| crystal | space group | method | result | measured |
|---|---|---|---|---|
| orthorhombic Cu3SiO3 | Pmc21, no. 26 | r2SCAN | density 4.75 g/cm³; decomposition energy ΔE_d (compound minus competing phases) 90 meV/atom; cohesive energy 4.98 eV per atom; density of states at the Fermi level 0.00 per eV per atom | - |
| GaSn3As5 | Cm | r²SCAN+rVV10 | density 6.34 g/cm³; decomposition energy ΔE_d (compound minus competing phases) 23 meV/atom; cohesive energy 3.33 eV per atom; density of states at the Fermi level 0.25 per eV per atom | - |
| TaMo2C2 | P-3m1 | r2SCAN | density 11.11 g/cm³; cohesive energy 7.24 eV per atom; density of states at the Fermi level 0.225 per eV per atom | - |
| trigonal AuSbTeSe | P3m1, no. 156 | r²SCAN+rVV10 | density 7.77 g/cm³; cohesive energy 2.99 eV per atom | - |
| Hf2Se5 | P21/m | r²SCAN+rVV10 | density 7.30 g/cm³; decomposition energy ΔE_d (compound minus competing phases) 2 meV/atom; cohesive energy 5.17 eV per atom | - |
| rhombohedral HfTiN2 | R-3m, no. 166 | r2SCAN | density 9.94 g/cm³; decomposition energy ΔE_d (compound minus competing phases) 34 meV/atom; density of states at the Fermi level 0.39 per eV per atom | - |
| monoclinic Cd3Be2O5 | Pm, no. 6 | r2SCAN | density 6.73 g/cm³; decomposition energy ΔE_d (compound minus competing phases) 48 meV/atom; cohesive energy 4.40 eV per atom | - |
| tetragonal barium silicide (BaSi2) | P42/nmc, no. 137 | LAK | density 2.84 g/cm³; decomposition energy ΔE_d (compound minus competing phases) 84 meV/atom | BaSi2 (orthorhombic BaSi2 type, Pnma): density = 3.54 g/cm³ |
| ThFe | I41/amd | r2SCAN | density 10.63 g/cm³; cohesive energy 5.17 eV per atom; density of states at the Fermi level 0.997 per eV per atom | - |
| monoclinic SnNb2O5 | P21/c, no. 14 | r²SCAN+rVV10 | density 5.80 g/cm³; decomposition energy ΔE_d (compound minus competing phases) 56 meV/atom; cohesive energy 6.42 eV per atom; density of states at the Fermi level 0.17 per eV per atom | - |
| rhombohedral V12Cu3Ga5N4 | R3, no. 146 | r2SCAN | density 7.28 g/cm³; decomposition energy ΔE_d (compound minus competing phases) -62 meV/atom; cohesive energy 4.94 eV per atom; density of states at the Fermi level 0.43 per eV per atom | - |
| monoclinic Ta2SiO7 | C2, no. 5 | r²SCAN+rVV10 | density 6.78 g/cm³; decomposition energy ΔE_d (compound minus competing phases) 16 meV/atom; cohesive energy 7.24 eV per atom | - |
| orthorhombic CaIr2O5 | Pnnm, no. 58 | r2SCAN | density 9.16 g/cm³; decomposition energy ΔE_d (compound minus competing phases) 42 meV/atom; cohesive energy 5.32 eV per atom; density of states at the Fermi level 0.32 per eV per atom | - |
| triclinic W3Te2S12 | P1, no. 1 | r²SCAN+D4 | density 4.71 g/cm³; decomposition energy ΔE_d (compound minus competing phases) 64 meV/atom | - |
| trigonal AuGeNbO5 | P3, no. 143 | r2SCAN | density 7.70 g/cm³; decomposition energy ΔE_d (compound minus competing phases) 180 meV/atom; cohesive energy 5.27 eV per atom | - |
| monoclinic Nb3P4 | P21/c, no. 14 | r²SCAN+rVV10 | density 5.99 g/cm³; decomposition energy ΔE_d (compound minus competing phases) 114 meV/atom; cohesive energy 5.80 eV per atom; density of states at the Fermi level 0.25 per eV per atom | - |
| rhombohedral Ti2W5Fe6 | R-3m, no. 166 | LDA | density 13.58 g/cm³; decomposition energy ΔE_d (compound minus competing phases) 42 meV/atom; density of states at the Fermi level 1.05 per eV per atom | - |
| rhombohedral WOI2 | R-3, no. 148 | r²SCAN+rVV10 | density 6.56 g/cm³; decomposition energy ΔE_d (compound minus competing phases) 124 meV/atom; cohesive energy 4.34 eV per atom; density of states at the Fermi level 0.52 per eV per atom | - |
| ScMoO3 | P-1 | r2SCAN | density 5.43 g/cm³; decomposition energy ΔE_d (compound minus competing phases) 118 meV/atom; cohesive energy 6.40 eV per atom | - |
| Ta3Nb6Mo | P21/m | r2SCAN | density 11.19 g/cm³; decomposition energy ΔE_d (compound minus competing phases) 22 meV/atom; cohesive energy 6.84 eV per atom; density of states at the Fermi level 1.16 per eV per atom | - |
| Rh2S3 | Pbcn | r2SCAN | density 6.36 g/cm³; decomposition energy ΔE_d (compound minus competing phases) -23 meV/atom; cohesive energy 4.56 eV per atom | density = 6.4 g/cm³ (orthorhombic), cohesive energy = 4.61 eV per atom |
| triclinic Zn2OTe | P1, no. 1 | r²SCAN+rVV10 | density 5.72 g/cm³; decomposition energy ΔE_d (compound minus competing phases) 52 meV/atom; cohesive energy 3.23 eV per atom | - |
| Ti5In9Ge6 | P21 | r2SCAN | density 6.53 g/cm³; cohesive energy 3.71 eV per atom; density of states at the Fermi level 0.335 per eV per atom | - |
| tetragonal Ba4Mn2Ta2O11F | P42/mmc, no. 131 | r2SCAN | density 7.34 g/cm³; decomposition energy ΔE_d (compound minus competing phases) 34 meV/atom; cohesive energy 6.21 eV per atom | - |
| monoclinic Ba3MoS6 | Cm, no. 8 | r2SCAN | density 4.15 g/cm³; decomposition energy ΔE_d (compound minus competing phases) 77 meV/atom; cohesive energy 4.64 eV per atom | - |
| calcite-type aluminium orthoborate | - | r2SCAN | density 3.60 g/cm³; decomposition energy ΔE_d (compound minus competing phases) 1 meV/atom; cohesive energy 6.62 eV per atom | - |
| monoclinic Ir2VO7 | P21/c, no. 14 | r²SCAN+rVV10 | density 8.38 g/cm³; decomposition energy ΔE_d (compound minus competing phases) 63 meV/atom; cohesive energy 5.42 eV per atom; density of states at the Fermi level 0.32 per eV per atom | - |
| orthorhombic Mn2SnGe | Imm2, no. 44 | r2SCAN | density 6.89 g/cm³; decomposition energy ΔE_d (compound minus competing phases) 70 meV/atom; cohesive energy 3.47 eV per atom; density of states at the Fermi level 0.46 per eV per atom | - |
| PtSi2O6 | C2/c | r2SCAN | density 5.64 g/cm³; decomposition energy ΔE_d (compound minus competing phases) 130 meV/atom; cohesive energy 5.65 eV per atom | - |
| AuAl5Si4 | P3 | r2SCAN | density 3.97 g/cm³; decomposition energy ΔE_d (compound minus competing phases) 99 meV/atom; cohesive energy 4.05 eV per atom; density of states at the Fermi level 0.22 per eV per atom | - |
| monoclinic Hf3TiN5 | C2/m, no. 12 | r2SCAN | density 9.96 g/cm³; cohesive energy 7.05 eV per atom; density of states at the Fermi level 0.218 per eV per atom | - |
| RuSnSi2As5 | Cmce | r²SCAN+rVV10 | density 5.88 g/cm³; decomposition energy ΔE_d (compound minus competing phases) 83 meV/atom; cohesive energy 4.05 eV per atom; density of states at the Fermi level 0.22 per eV per atom | - |